Simulation summary

We ran DFT (PBE) on Mo2ZrN3 (P-3m1) (+2% biaxial strain in the (0001) plane) and found that its near-Fermi-level density of states (DOS, window half-width ≈ 0.4 eV) is 0.583 states/eV per atom, its E(ε) − E(0) is 14.47 meV atom⁻¹ and its average in-plane normal stress (+ tensile, − compressive) is 10.64 GPa.
We ran DFT (PBEsol) on trigonal ScInN2 (P3m1, no. 156) and found that its formation energy from the elements is -0.9 eV atom⁻¹.